Computed values

Cu2In2TeSeS2 in P1, No. 1; HSE06 hybrid DFT (remark: doubtful: the k-mesh, or the interpolation on it, may be too coarse); energy of mixing from CuInSeS and CuInTeS in the P1 structure 4.182 meV/atom